First-principles data

HSE06 run on C4NZr5 (010) surface (space group Immm, orthorhombic), 9.3 Å film (remark: doubtful: it includes the strain energy of another functional's geometry) finished: surface formation energy = 1.71 J/m²
PET-OMat-S (machine-learned potential) run on Ge2Sb2SeTe4 (space group Cm, monoclinic) (remark: without LO-TO splitting) finished: highest phonon wavenumber at q = 0 (without LO–TO splitting) = 181 cm^-1
r2SCAN+rVV10 run on TiTaFeCo (space group F-43m), (110) surface, 4.2 Å film (remark: doubtful) finished: magnetic moment per atom = 0.13 Bohr magnetons per atom
PBEsol run on HfTi5N6 (space group P4/mmm), S substituting for N (site 3 of 4), 1 in 24 finished: DOS within ~0.4 eV of EF = 0.408 states/eV per atom
PBEsol run on Ba3FeO6Sb2 (space group P-3m1, trigonal) (remark: not the ground state; without LO-TO splitting) finished: highest phonon wavenumber at q = 0 (without LO–TO splitting) = 512 cm^-1
LDA run on Zr3S5Te (space group P31m), sheet, 2 layers finished: electron affinity χ = 5.41 eV
r2SCAN run on InLaSc (space group P4/nmm, tetragonal), point defect Cd_{In}, 1 in 8 finished: energy of substitution = 0.78 eV
r2SCAN run on Au6SiSr (10-10) surface (space group R-3m, rhombohedral), 5.8 Å film finished: vacuum work function = 4.34 eV
HSE06 run on CoFeSi (10-10) surface (space group P-62m, hexagonal), 15.2 Å film (remark: doubtful: it includes the strain energy of another functional's geometry) finished: surface formation energy = 2.31 J/m²
r2SCAN run on SrSiO3 (space group Pm-3m), Nb substituting for Si, 12.5% Nb (remark: doubtful) finished: highest spin moment of any atom = 0.558 μB
r2SCAN run on AgCuLa (100) surface (space group C2/m, monoclinic), 8.1 Å film finished: average nearest-neighbor distance ⟨dNN⟩ = 2.659 Å, film thickness t from the outermost nuclear positions = 7.060 Å, minimum distance between any two atoms = 2.450 Å
HSE06 run on CdHgTe5Zn3 (space group Cm, monoclinic), neutral point defect Hg_{i}, 30-atom cell finished: maximum atomic displacement in the host lattice = 0.377 Å
r2SCAN run on Rb2TeBr4I2 (space group I4/m), (101) surface, 12.7 Å film finished: electron affinity χ = 4.01 eV
r2SCAN run on YNbIr2Sb2 (space group Pmn21), (100) surface, 8.9 Å film finished: IP = 4.04 eV
HSE06+D3(BJ) run on Pt2SSe5Ta (space group Cm, monoclinic), neutral point defect Va_{Pt} (next to 1 S and 5 Se), 36-atom cell finished: DOS within ~0.4 eV of EF = 0.165 states/eV per atom
r2SCAN run on AlCoCu5 (space group I4mm, tetragonal) finished: formation energy from the elements = 0.01 eV atom⁻¹